First-principles data

[r2SCAN with HSE06 band edges] chalcopyrite MgGeP₂, Al_Mg center, in the growth that favours it most (remark: further charges may be stable): formation energy with Fermi level at valence band top (charge +1) = -0.62 eV, formation energy with Fermi level at valence band top (charge -1) = 3.70 eV
[r2SCAN with HSE06 band edges] half-Heusler TaPtGa, Hᵢ center, in the growth that favours it most: formation energy with Fermi level at valence band top (charge +1) = 0.72 eV, formation energy with Fermi level at valence band top (charge 0) = 2.19 eV, formation energy with Fermi level at valence band top (charge -1) = 3.08 eV
[r2SCAN with HSE06 band edges] Ga3 O14 Sb1 Si2 Sr3 in P321, Sn_Ga center, in the growth that favours it most: formation energy with Fermi level at valence band top (charge +1) = -2.99 eV, formation energy with Fermi level at valence band top (charge -1) = 6.12 eV
[r2SCAN with HSE06 band edges] N6 Sc1 Y5 in C2/m, S_N center, site 8j at 0.24 0.34 0.75, in the growth that favours it most: formation energy with Fermi level at valence band top (charge +1) = -0.58 eV, formation energy with Fermi level at valence band top (charge 0) = 0.49 eV